DFT results

Bis(cyclopentadienyl)dihydridomolybdenum adsorbed on SiOCH, modeled as methylated amorphous SiO2 with 2.8 Si-CH3 and 1.4 OH per nm² (1.45 nm² surface unit cell) was studied in ωB97M-V//r2SCAN+rVV10 (remark: not checked against measurements; one patch of a glass that a learned potential made; the slab may have a lower form), where its molecular adsorption energy (negative if bound) equals -0.96 eV.